First-principles data

r2SCAN gives Mg substituting for Si at the (112)[1-10] symmetric tilt grain boundary in C11b WSi2 (one solute atom per 0.82 nm²) (remark: not checked against measurements; the solute relaxes over 1 Å off that site) a minimum segregation energy over all sites, relative to a substitutional site in bulk WSi$_2$ (negative if bound) of -0.54 eV. r2SCAN gives aluminum substituted on an W site at the coincidence interface of tetragonal WSi$_2$(110) with Si-terminated 3C-polytype SiC(111) (most compressed W site, solute density 1/0.71 nm⁻², coincidence cell 4:9, twist 0.2°, ε(SiC) = -1.7%, -2.5%) (remark: not checked against measurements; an idealized interface, with no sites tried inside the SiC) a segregation energy E$_{seg}$ (zero: solute substituting in bulk WSi$_2$, negative: bound) of -0.98 eV.